First-principles data

At the r2SCAN level, TiRu₂O₆ in Cmmm, orthorhombic shows a site magnetic moment (max.) of 0.89 μ_B, a saturation magnetic polarisation Js of 0.00 T, an abs(P(EF)) of 17 % and an E(lowest non-FM order) − E(FM) of -59 meV per magnetic atom.